Simulation summary

At the r²SCAN+rVV10 level, initially bare WO3(001) (monoclinic phase) + 5.5 HBr/nm² adsorbed (in-plane supercell area: 1.08 nm2) (remark: from a provisional projection) shows a mean ICOHP per Br–W bond, added Br with 1 W neighbours of -3.49 eV and an average Br–W ICOBI of added Br atoms coordinated to 1 W of 0.66.